Computed values

1. a-SiO2 with an OH site density of 4.1 sites/nm², reaction AlHMe2 → AlC2H6* + H* (AlHMe2 = hydridodimethylaluminium) at a full inhibitor layer of (dimethylamino)trimethylsilane (bound by SiMe3(NMe2) + H* → SiC3H9* + C2H7N; 2.8 per nm²), 1.45 nm² cell, gas at 10 Pa: transition-state theory on optB88-vdW//r²SCAN+rVV10 (remark: not checked against measurements; one patch of a glass that a learned potential made; the slab has a lower form; with estimated vibrations) log10(net TOF / s⁻¹) at 150 °C, without competing reactions -3.0, log10(net TOF / s⁻¹) at 250 °C, without competing reactions -2.9, log10(net TOF / s⁻¹) at 350 °C, without competing reactions -2.8
2. bare Cu(111), reaction HfCp(NMe2)3 → Hf(C5H5)(NMe2)2* + NMe2* (HfCp(NMe2)3 = (cyclopentadienyl)tris(dimethylamido)hafnium) at a full inhibitor layer of butyltrihydroxysilane (bound by Si(nBu)(OH)3 → SiC4H11O3* + ½ H2; 5.4 per nm²), 1.48 nm² cell: rev-vdW-DF2//r²SCAN+rVV10 (remark: not checked against measurements; a surface atom is drawn up, over an unknown barrier; from a constrained structure, not a true saddle; its electronic state is in doubt; the reference layer relaxed to a lower form) ΔETS (vs. separated reactants) 2.95 eV, reaction barrier from the adsorbed state 3.43 eV, transition-state destabilization by the inhibitor (positive if raised), inhibited minus uninhibited surface at their respective best sites 3.15 eV
3. a-HfO2 with an OH site density of 6.7 sites/nm², reaction O-H* + CoCp2 → O-Co(C5H5)* + CpH (CoCp2 = bis(cyclopentadienyl)cobalt), 1.19 nm² cell, gas at 10 Pa: transition-state theory on HSE06-D3(BJ)//r²SCAN+rVV10 (remark: r2SCAN+rVV10 missed its lab check on sticking probabilities; a spin crossing wasn't calculated; its electronic state is in doubt; one patch of a glass that a learned potential made) log10(net TOF / s⁻¹) at 150 °C, without competing reactions -5.9, log10(net TOF / s⁻¹) at 250 °C, without competing reactions -4.0, log10(net TOF / s⁻¹) at 350 °C, without competing reactions -3.4, log10(net TOF / s⁻¹) at 450 °C, without competing reactions -3.0
4. TiN (100), bare, Mo(CO)6 adsorbed on a full inhibitor layer of aniline (bound by aniline → C6H6N* + ½ H2; 4.5 per nm²), 1.78 nm² cell: r²SCAN+rVV10 (remark: not checked against measurements) ΔE_ads for the molecularly adsorbed state (negative = stable) -0.32 eV